β1-Cu$_{3}$Al in Fm$\bar{3}$m, No. 225, +1% uniaxial strain along [001] | r²SCAN | N(E) within ~0.2 eV of E$_{F}$: 0.255 states/eV per atom | Fermi-surface average of v$_{F}$: 12.24 10⁵ m/s